DFT results

## Al3InO4 in Amm2
HISS results
remark: doubtful: the cell and its end members may not have kept one structure
formation energy referenced to the I4/mmm phases of InO and AlO: -14.84 meV/atom